Calculated properties

Formula  Case  Theory  Remark  Adsorption energy, negative when adsorption is favourable [eV]
dicobalt hexacarbonyl tert-butylacetylene adsorbed on α-cristobalite SiO2(101) with 4.9 Si-CH3 per nm²  molecular adsorption, coverage 0.61 nm⁻²  r²SCAN+rVV10  not checked against measurements  -0.57